GeV(BO3)2 (R-3) | r²SCAN+U | electron effective mass mn* (density of states): 1.4 m_e | electron effective density of states (Nc) at 300 K: 4.4e+19 per cm³ | ΔE to next CB (same spin): 0.98 eV | hole eff. mass: 21 m_e | density-of-states mass md* for holes: 19 m_e | VB effective density of states at 300 K: 2.1e+21 per cm³
SrPTe3 (#14) | r²SCAN+rVV10 | electron effective mass mn* (density of states): 2.0 m_e | electron effective density of states (Nc) at 300 K: 7.1e+19 per cm³ | energy distance from the lowest conduction band to the next: 0.00 eV | hole eff. mass: 1.3 m_e | density-of-states mass md* for holes: 4.0 m_e | VB effective density of states at 300 K: 2e+20 per cm³